DFT results

Task: estimate the the bands' velocities (r2SCAN, with PBEsol's spin-orbit correction) result for Li₂NiSn (F-43m, cubic) (spin-orbit: if heavy).
Answer: Drude plasma frequency from r2SCAN, SOC-corrected where applicable 6.54 eV

Task: estimate the r2SCAN with independent particles and HSE06's gap, where absorption reaches 1 per μm result for Ti₅WO₁₃ (C2, monoclinic) (gap: HSE06, wavelength: 589, thickness: 500) (remark: 0.37 eV above the gap).
Answer: E(α = 1 μm⁻¹) 3.89 eV

Task: estimate the HSE06, on the structure from r2SCAN, of the electrons alone, at long wavelengths result for siliceous ferrierite (SiO2) (Immm).
Answer: birefringence Δn calculated with HSE06 0.032 and n_HSE06 1.362
In the lab, SiO2 (phase not stated) shows a size of the birefringence of 0.009. In the lab, SiO2 (quartz) shows a refractive index of 1.544 (at 589 nm, uniaxial crystal).

Task: estimate the r2SCAN+rVV10 result for ZnIr₂Te₄ (Fd-3m, cubic).
Answer: density ρ 9.10 g/cm³, energy relative to competing phases 48 meV/atom and E_coh 4.17 eV per atom

Q: What does r2SCAN+rVV10 give for a (110)-oriented surface of Ag₃Sn₂Si₃P₆ (I-43m, cubic)?
A: The VBM depth below vacuum is 5.2 eV.

Q: What does r2SCAN+D4 give for TiO(SeO₃) (C2/c, monoclinic)?
A: The density ρ is 4.04 g/cm³ and the energy relative to competing phases is 20 meV/atom.

Q: What does r2SCAN meta-GGA give for luzonite-type In₀.₂₅Ga₀.₇₅N?
A: The density ρ is 6.39 g/cm³, the energy relative to competing phases is 55 meV/atom and the E_coh is 4.22 eV per atom.

Q: What does r2SCAN meta-GGA give for La₂AcPo₃ (Immm, orthorhombic)?
A: The G is 17 GPa and the Young's modulus is 47 GPa.